Q: What does PBE give for Ga₂AlInSb₄ (space group Pmm2, no. 25) (1/1 superlattice)?
A: The B0 is 43 GPa.

Q: What does PET-MAD-S 1.6 (machine-learned potential) give for ZnPbHg2S2Te2 (space group P3m1) (2 + 2 superlattice)?
A: The atomic volume is 30.7 Å³ per atom.

Task: estimate the PBEsol result for ZnCCo3 (space group Pm-3m).
Answer: magnetic moment per atom 0.20 μ_B/atom

Task: estimate the HSE06 result for a two-dimensional structure of zirconium nitride bromide (ZrNBr).
Answer: electron affinity (EA) 4.31 eV